According to r2SCAN, Ca1 Cu2 Ga4 Pd1 (R$\bar{3}$m, rhombohedral) has a bulk modulus of 79 GPa.
At the r2SCAN level, Cu5InP (P4/mmm) shows a shear modulus of 46.4 GPa, a Young's modulus of 124 GPa, a Poisson ratio of 0.34, a density of 8.04 g/cm³, a hydrostatic bulk modulus of 128 GPa and a universal anisotropy index of 0.09.
According to r2SCAN, Ga2 Pd1 Sc2 (P4/mbm, tetragonal) has a mean Bader charge (Sc) of 1.52 e, a mean Bader charge (Pd) of -1.14 e and a mean Bader charge (Ga) of -0.95 e.
According to r2SCAN+U, B6 Co1 O12 Ra2 (R$\bar{3}$, rhombohedral) has a sizes of spin moments (with spin-orbit coupling, Co) of 2.67 μB and a net spin moment (with spin-orbit coupling) of 3.00 μB per formula unit.
At the r2SCAN level, Hf2 Mn3 W1 (R$\bar{3}$m, rhombohedral) shows an elastic constant (C11) of 295 GPa, an elastic constant (C12) of 92.7 GPa, an elastic constant (C13) of 111 GPa, an elastic constant (C33) of 333 GPa, an elastic constant (C44) of 72.1 GPa and an elastic constant (C14) of 0.8 GPa.
According to r2SCAN, Eu1 Li1 P1 S4 (I4$_1$/acd, tetragonal) has a bulk over shear modulus of 1.84, a longitudinal sound speed of 3.91 km/s, a transverse sound speed of 2.19 km/s, a mean sound speed of 2.44 km/s, a Debye temperature of 254 K and a minimum lattice thermal conductivity of 0.57 W/(m K).
According to r2SCAN+U, tetragonal LiMnO$_2$ has an elastic constant (C11) of 319 GPa, an elastic constant (C12) of 45.4 GPa, an elastic constant (C13) of 73.1 GPa, an elastic constant (C33) of 111 GPa, an elastic constant (C44) of 75.8 GPa and an elastic constant (C66) of 59.6 GPa.
According to r2SCAN, La2ZnGe3 (Fmmm) has a wavelength (dip in reflectance) of 450 nm and a reflectance (dip in reflectance) of 42 %.
According to r2SCAN, Co1 La1 N1 P1 (P4/nmm, tetragonal) has an electrons per atom (filled shells, P 3p) of 3.1, a band centre from the Fermi level (filled shells, P 3p) of -5.27 eV, an electrons per atom (filled shells, N 2p) of 4.0 and a band centre from the Fermi level (filled shells, N 2p) of -4.06 eV.
At the r2SCAN+U+rVV10 level, C$_4$H$_{20}$Cl$_4$CoN$_2$O$_4$ (P$\bar{1}$, triclinic) shows a site moments (Co) of 2.62 μB.
According to r2SCAN+rVV10, Br6 Hg1 Rb2 Zn2 (P$\bar{1}$, triclinic) has a mean Bader basin volume (Rb) of 29.2 Å³, a mean Bader basin volume (Hg) of 43.9 Å³, a mean Bader basin volume (Zn) of 13.4 Å³ and a mean Bader basin volume (Br) of 39.4 Å³.
According to r2SCAN, the 119Sn Mössbauer spectrum of ZnInSn2 (P4/mmm) has an isomer shift against CaSnO3 or SnO2 (Sn) of 2.79 mm/s, a quadrupole splitting (Sn) of 0.18 mm/s, a field gradient Vzz (Sn) of -2.13 ×10²¹ V/m² and a field gradient's asymmetry (Sn) of 0.00.